{"formula": "HCHO adsorbate on Ir(111) with an existing adlayer of 1.9 C5H4Me per nm²", "case": "1.61 nm² cell", "xc": "rev-vdW-DF2", "smallest bond length between C of the adsorbate and Ir of the surface [angstrom]": 2.13, "smallest bond length between O of the adsorbate and Ir of the surface [angstrom]": 2.03, "d(C–H) in the adsorbate [angstrom]": 1.11, "d(C–O) in the adsorbate [angstrom]": 1.39}